Calculated properties

Compound  Symmetry  Method  Remark  Formation energy [eV/atom]
orthorhombic Mg2LaPd  Cmcm  SOGGA  -  -0.48
Ti4TaRu  C2/m  r2SCAN  -  -0.27
monoclinic PdAuCuSn4  P2/m  r2SCAN  -  -0.16
orthorhombic ordered Cd0.2Hg0.8S0.4Se0.6  Imm2  r2SCAN+D3(BJ)+SOC  doubtful: it includes the strain energy of another functional's geometry  -0.36
rhombohedral Cs2InBiI6  R-3  PBEsol  -  -1.10
tetragonal ordered Sc0.5In0.25Al0.25N  P4/mmm  PBEsol  -  -1.20
monoclinic ordered Sc2Te2.75Se0.25  C2  r2SCAN  -  -1.49